Formula; Case; Theory; Remark; Solution energy (taking up corundum and H2O and giving off monoclinic ZrO2) [eV per Al]
a free-standing (101) film of 6 cation layers cut from tetragonal (P42/nmc) ZrO2; indexed on a 3.6 × 3.6 × 5.2 Å cell, with 2 H2O taken up on each face, doped with 1 Al for Zr and 1 interstitial H per 45 Å² cell, dopants in the outermost cation layer; r2SCAN+rVV10; not checked against measurements; -0.390